DFT results

Crystal	Space group	Functional	Remark	Mixing energy relative to SrBi2O6 and SrAs2O6 in the P-31m structure [meV/atom]
SrBiAsO6	P312	HSE06	doubtful: it includes the strain energy of another functional's geometry	29.52